gas-phase reaction ZrCl3(StBu) → ZrCl3(SH) + Me2C=CH2
functional: ωB97M-V//PBE0-D3(BJ)
remark: not checked against measurements
enthalpy of activation, ΔH‡, at T = 298 K for one step: 157.8 kJ/mol
Gibbs activation energy of the one-step reaction at 298 K and 1 bar: 152 kJ/mol
Gibbs activation energy of the one-step reaction at 500 K and 1 bar: 148 kJ/mol
Gibbs activation energy of the one-step reaction at 700 K and 1 bar: 145 kJ/mol